Calculated properties

aluminum oxide [R3m], uniaxial strain ∥ [0001]: -2.4%; HSE06@PBE; calculated energy band gap 6.0 eV [expt.: unstrained Al2O3 (phase not stated): band gap 8.8 eV (direct)]
Fe2PtNi [Pmmm], +1.5% biaxial strain in the (010) plane; LDA; magnetic moment per atom 1.6 μB per atom
ordered Ta0.5Nb0.5O2 [Cmmm], under 8 GPa; PBE; d_max from Nb to its first coordination shell 2.070 Å; relative change in volume ΔV/V0 -3.033 %
HfNiSi2 [P4/mmm]; PET-OMat-S (machine-learned potential); C44 60.45 GPa; isotropic Poisson ratio (VRH) 0.322; isotropic aggregate VP 4.925 km s⁻¹; aggregate shear-wave velocity VS 2.522 km s⁻¹; Debye temperature ΘD from the average sound velocity 346.2 K